Task: estimate the r2SCAN result for In₅AlAs₆ in #156.
Answer: lowest optical phonon frequency at Γ (imaginary shown as negative) 29.63 cm^-1